## Ca2HfO4 (Pbam), O vacancy, 4g (0.23, 0.04, 0), in the defect's most favourable growth limit
r2SCAN with HSE06 band edges results
remark: further charges may be stable
formation energy ΔE_f with the Fermi level at the center of the bandgap: -0.56 eV

## potassium tetrabromogallate(11-20) surface (R3c), outermost layer a half layer of Br, subsurface a half layer of Br and K
r2SCAN+rVV10 results
outward shift δz of outer Br atoms with respect to mid-slab: 0.09 Å

## Mn3InC(111) surface (Pm-3m), outermost layer C, subsurface Mn3In
r2SCAN meta-GGA results
work function: 4.75 eV

## wurtzite GaN (P63mc), Ge on Ga's site next to Li on Ga's site
HSE06 hybrid DFT results
E_b (positive means attraction) for Fermi energy at the valence band edge: 0.25 eV
E_b (positive means attraction) for Fermi energy at mid-gap: 1.03 eV
E_b (positive means attraction) for Fermi energy at the conduction band edge: 1.03 eV
E_b (positive means attraction) for neutral pair from neutral constituents: 3.26 eV